Calculations on FeTlO3 (R-3) with HSE06 yield a maximum site-projected spin moment of 2.873 Bohr magnetons.

With HSE06, we obtain for MnPt4CoNi3 (Imm2) a calculated bandgap energy of 0.00 eV.